DFT results

r2SCAN+rVV10 predicts that a free-standing (001) slab of polar orthorhombic (Pca21) HfO2 with 3 cation layers ([001] polar axis, 1×2 in-plane supercell, 1 extra O²⁻ on the positive surface and 1 missing from the negative surface per 52 Å²) (remark: not checked against measurements; it may have no barrier to the lower form; only metastable) has a Δd_1,2/d_bulk (cation layers counted from the positive-polarization face) of 0.2 % and a Δd_2,3/d_bulk (cation layers counted from the positive-polarization face) of -1.4 %.